Simulation summary

compound, space group, case, method, remark, result
cubic GaMn4Se8, F-43m, -, hybrid DFT (HSE06), -, calculated electronic band gap 0.00 eV
orthorhombic CoHoSi, Pnma, -, DFT (r2SCAN), -, shear modulus 64 GPa; Young's modulus E 158 GPa
Ba3SrSn2RuO10, Cmmm, (010) surface, DFT (r2SCAN), "on (010), with the saddle 0.97 eV below the gas", dissociative adsorption barrier of gas-phase H2O (r2SCAN) 0.00 eV
tetragonal CaCl6Sn2, P4_2/mnm, -, r2SCAN+rVV10, -, mean atomic volume 30.2 Å^3/atom
monoclinic CsS2Se3Ta2TeW, Cm, -, DFT (r2SCAN), -, formation energy per atom -1.01 eV atom⁻¹
rhombohedral Ir3Os3Re(0001) surface, R3m, -, DFT (r2SCAN), -, surface formation energy 2.17 J/m²
tetragonal Be4GeS6(110) surface, I-42d, -, DFT (r2SCAN), -, surface formation energy 0.67 J/m²
hexagonal B8Pb2Sc2Zr3, P-6m2, -, DFT (r2SCAN), -, formation energy per atom -0.84 eV atom⁻¹